Zn4S3Se (P3m1, no. 156), P substituting for S (P_S) (site 1 of 3), 1 in 12
functional: DFT-LDA
substitution energy: 2.3 eV

WSSe, P substituting for S (P_S) in a sheet, 1 in 12
functional: revTPSS
remark: doubtful: it includes the strain energy of another functional's geometry
substitution energy: 1.9 eV

Si5C (I-4m2, no. 119), N substituting for C (N_C), 1 in 5
functional: LAK
remark: doubtful: it includes the strain energy of another functional's geometry
substitution energy: 0.1 eV

Co3Pt2Ni3 (Pmmm, no. 47), Mn substituting for Co (Mn_Co) (next to 2 Co, 6 Ni and 4 Pt), 1 in 12
functional: PET-OMat-S (machine-learned potential)
substitution energy: -0.5 eV

Ga10AlInP10As2 (P1, no. 1), Se substituting for P (Se_P) (site 9 of 10), 1 in 10
functional: DFT (PBEsol)
remark: doubtful
substitution energy: 0.5 eV

WMoS3Te (P3m1), Sb substituting for W, 1 in 4
functional: r2SCAN+D3(BJ)
substitution energy: 4.6 eV

hexagonal CuS, Se substituting for S (Se_S) (5-fold site), 1 in 18
functional: MACE-MPA-0 (machine-learned potential)
substitution energy: 0.4 eV

AlGa2P2As (Imm2, no. 44), O substituting for P (O_P) (next to 2 Al and 2 Ga), 1 in 10
functional: MACE-MPA-0 (machine-learned potential)
substitution energy: -1.9 eV

InGa3Se4 (P3m1, no. 156), Bi substituting for Se (Bi_Se) (site 4 of 4), 1 in 16
functional: DFT-LDA
remark: doubtful: it includes the strain energy of another functional's geometry
substitution energy: 1.9 eV

HfZrS4 (P21/m, no. 11), In substituting for Zr (In_Zr), 1 in 4
functional: DFT (r2SCAN)
remark: doubtful: it includes the strain energy of another functional's geometry
substitution energy: 4.9 eV

NaCl-type LiH, Mg substituting for Li (Mg_Li), 1 in 27
functional: vdW-DF-cx
remark: doubtful
substitution energy: 1.9 eV

Ga2AlN2P (P3m1, no. 156), O substituting for N (O_N) (site 4 of 4), 1 in 12
functional: SevenNet-0 (machine-learned potential)
remark: doubtful: it relaxed to a cell whose proportions differ from the given one's by over 8%
substitution energy: -1.8 eV

BaCaF2Cl2 (P4mm, no. 99), Se substituting for F (Se_F), 1 in 8
functional: DFT-LDA
substitution energy: 6.4 eV

PdAu (R-3m, no. 166), In substituting for Pd (In_Pd), 1 in 16
functional: DFT (PBE)
remark: doubtful
substitution energy: -1.2 eV

InAlO3 (P63/mmc), P substituting for O (4-fold site), 1 in 18
functional: DFT (r2SCAN)
substitution energy: 7.8 eV

Sn2SSe3 (P3m1), Bi substituting for S, 1 in 4
functional: PBE+D3(BJ)
remark: doubtful
substitution energy: 1.3 eV

NbSiC2 (P3m1, no. 156), In substituting for Nb (In_Nb), 1 in 9
functional: DFT (PBE)
remark: doubtful: it includes the strain energy of another functional's geometry
substitution energy: 1.4 eV

SrSi2 (P4132), Ge substituting for Si, 1 in 16
functional: DFT (PBE)
substitution energy: -0.1 eV

ScGe2SbTe5 (P3m1), Hg substituting for Sb, 1 in 4
functional: rev-vdW-DF2
remark: doubtful
substitution energy: 0.4 eV

Mg4SSeTe2 (Pm, no. 6), P substituting for Se (P_Se), 1 in 4
functional: MACE-MPA-0 (machine-learned potential)
substitution energy: 1.7 eV

sinoite (Si2N2O), Ge substituting for Si (Ge_Si), 1 in 12
functional: DFT-LDA
remark: doubtful: it includes the strain energy of another functional's geometry
substitution energy: 3.1 eV

RuCu2Al6 (P-3m1), Fe substituting for Ru, 1 in 4
functional: WC
remark: doubtful: it includes the strain energy of another functional's geometry
substitution energy: 0.8 eV

Mg4S3Te (Pm), Br substituting for Te (site 2 of 2), 1 in 4
functional: r2SCAN+D3(BJ)-ATM
remark: doubtful: it includes the strain energy of another functional's geometry
substitution energy: 0.6 eV

HfZrMo4 (F-43m, no. 216), Ta substituting for Zr (Ta_Zr), 1 in 4
functional: DFT (r2SCAN)
remark: doubtful: it includes the strain energy of another functional's geometry
substitution energy: 0.4 eV